single Co adatom on C-covered Ir(111) (θ_C = 0.25 ML) | transition-state theory on RPBE with r²SCAN+rVV10's prefactor (remark: not checked against measurements; the added element's arrangement is assumed) | single-path hopping rate in the most favorable direction at 25 °C: 2.9e-12 s⁻¹ | single-path hopping rate in the most favorable direction at 100 °C: 2.5e-07 s⁻¹ | single-path hopping rate in the most favorable direction at 250 °C: 0.11 s⁻¹ | single-path hopping rate in the most favorable direction at 400 °C: 140 s⁻¹
Nb₂O₅ (amorphous), reaction Nb-O + HF → Nb-F + H-O of one molecule with one Nb-O bond, one bond chosen as representative, 2 Å long, coordination 6 O at the attacked Nb and 2 Nb at the leaving O, angle at that O 163° | r²SCAN+rVV10 (remark: barely checked against measurements; a learned potential made the glass; other bonds change too; probably about 0.2 eV too low, to judge by coupled cluster on molecules; the search is unsure in glasses with a metal; includes the molecule's move from another atom, where it may react more easily; the attacked bond doesn't fully break) | reaction barrier measured from the molecule's most stable state beside the bond: 1.06 eV
TS2 (Cd(OH)(H₂O)₂-TeH + HCl, Cd–Te cleavage, CdTe cluster model, aq.), 3 further explicit waters, etchant at 1 mol/L, its parts already together, a path on which the metal first binds the new group; at this point: Cd-Te breaks | ωB97M-V/SMD//B3LYP-D4 | WBI(Cd–Te_leaving): 0.05 | IAO charge on the central Cd atom: 1.52 e | IAO charge on the leaving Te: -0.73 e
pristine Rh(111), ordered monolayer of the carboxylic acid C7HF5O2 (R-COOH → RCOO* + ½ H2, R = pentafluorophenyl), surface density 4.02 molecules per nm², 2 in each cell | r²SCAN+rVV10 on rev-vdW-DF2 geometries (remark: not checked against measurements) | energy of reaction per attached molecule starting from the unfunctionalised substrate and the gas (negative if downhill): -1.70 eV | work function Φ of the uncoated substrate: 5.25 eV
amorphous 1:3:6 indium-gallium-zinc oxide, O atom (bonded to 2 In and 2 Zn; 3.31 Å from the defect) at an O vacancy holding one H (charge +1; as H on metal; the missing O was bonded to 3 In and 1 Zn; nearest metals In at 2.2 Å, In at 2.5 Å, Zn at 2.5 Å, In at 2.5 Å and In at 3.0 Å) | HSE06 on r²SCAN geometries (remark: such values missed their lab check; a learned potential made the glass) | NQCC C_Q for ¹⁷O: -2.74 MHz
product complex of the gas-phase abstraction Rh(MeCp)(chd) + F → Rh(cyclo[CH2CHCHCHCHCH])(MeCp) + HF, doublet; chd: 1,3-cyclohexadiene | r²SCAN-D4//ωB97X-D3(BJ) (remark: not checked against measurements) | enthalpy change from the free reactants at 298 K: -256.0 kJ/mol
Co_Si substitutional defect at the (101) twin boundary in C54-type TiSi₂, one solute atom per 0.80 nm², Miller indices for the setting with short a, intermediate b and long c | RPBE (remark: not checked against measurements) | solute-induced change in the work of separation per solute atom in the Rice-Wang model, solute staying where cleavage leaves it (negative = embrittling): -0.57 eV
Si(111), with one F on each top Si atom, recoil ejection of Si from the surface, kick along the outward normal to the Si atom, which has 4 Si-Si bonds to the surface and lies 2.36 Å below the highest atom, 1.15 nm² cell at 0 K, one trajectory after a recoil of 13.01 eV | r²SCAN molecular dynamics | magnetization integrated over the atomic spheres of the Si at 5.8 fs: 0.00 μ_B | magnetization integrated over the atomic spheres of the Si at 12.03 fs: 0.00 μ_B | magnetization integrated over the atomic spheres of the Si at 17.71 fs: 0.00 μ_B | magnetization integrated over the atomic spheres of the Si at 25.49 fs: 0.01 μ_B | magnetization integrated over the atomic spheres of the Si at 34.48 fs: 0.08 μ_B | magnetization integrated over the atomic spheres of the Si at 42.85 fs: 0.08 μ_B
a-C:H with 36 at.% H (modeled as C₉₆H₅₄), reaction C-C + HBr → C-Br + H-C of one molecule with one C-C bond, for a typical C–C bond of 1.58 Å, with 2 H and 2 C neighbors on the attacked atom and 1 H and 3 C on the leaving atom, whose other bonds make angles of 101°, 106° and 113° with this bond | r²SCAN+rVV10 (remark: the glass is a bond-switching model) | zero-point energy correction to the pre-reaction complex energy (relative to the free gas and the empty glass): 0.06 eV | ZPE correction to the reaction energy (from the gas-phase molecule and pristine glass): 0.15 eV
the reaction HCl* → Cl* + H* on Ni-terminated δ-Ni2Si(100) (axes b < a < c) precovered with 5.7 Cl per nm², 1.05 nm² cell | RPBE//rev-vdW-DF2 (remark: the clean surface's value is doubtful) | transition-state destabilization relative to the clean surface, both energies referenced to the gas (positive = less stable): 0.19 eV
a 4-atom W cluster on bare monoclinic ZrO2(-111), lowest form found, unreacted with the surface | DFT-PBEsol (remark: the same calculation in r2SCAN+rVV10 missed its lab check) | energy per atom relative to the bulk metal: 3.18 eV | per-atom atomisation energy of the adsorbed cluster into gas-phase atoms, leaving the clean slab: 5.96 eV
Al(CH₃CH(CH₂)CH₃)2(Cp)* → Al(CH₃CH(CH₂)CH₃)(Cp)* + CH₃CH(CH₂)CH₃* on the Al/Co-terminated CoAl(110) surface | rev-vdW-DF2 (remark: this method missed its lab check; an adsorbate's ring lies on the surface, and has nearly left its metal) | forward activation barrier from the adsorbed reactant: 0.36 eV
O vacancy near the interface of nitrided SiO2 on 4H-SiC(11-20), at a depth of 4.6 Å in amorphous SiO₂ from interface 1, 2-fold coordinated by Si | DFT (r2SCAN) (remark: one site in one model; a metastable level in HSE06; the same calculation in HSE06 missed its lab check) | +2/+1 CTL referenced to the 4H-SiC VBM: 0.61 eV
a-HfO₂ (6.7 OH/nm²), S atom (in a molecule with no bond to the surface; bonded to 2 C) of intact adsorbed thiophene, areal coverage of 0.84 per square nanometer | r²SCAN on r²SCAN+rVV10 geometries (remark: one small patch, and a learned potential made the glass) | ground-state Bader charge of S: 0.21 e | final-state Bader charge of S, including the core-hole charge: 0.00 e | core-hole-induced increase in the adsorbate's Bader electron count (overestimates CT): 0.12
zinc-blende Si₀.₅Ge₀.₅ in F-43m, vanadium in an interstitial position, an ordered alloy, charge 0, spin 1/2, about C3v symmetry, nucleus: Si with 4 Ge at 2.40 Å, 9.93 Å from the atom with the most spin, mean of 3 alike | DD-PBE0 on HSE06 geometries (remark: the ground state is unsure; the isotropic part lacks core polarization) | ²⁹Si isotropic hyperfine coupling constant: 4.25 MHz | anisotropic ²⁹Si hyperfine constant b (A∥ = a + 2b): -0.23 MHz
bare Ta(110) surface, band of the bend of CH bonded to two C and Ru (the 6th highest in wavenumber of 6 such; 3 modes per cell) at the reacting site after the step RuCp2 → Ru(C5H5)* + C5H5*, simulation cell of 1.2 nm² | rev-vdW-DF2 (remark: not checked against measurements; the product may have lower forms) | infrared intensity I_⊥ (per cell, field perpendicular to the surface plane): 57 km/mol